compound; symmetry; theory; volume [Å³ per atom]
rhombohedral BiLuTe3; R3m; r²SCAN+rVV10; 33.6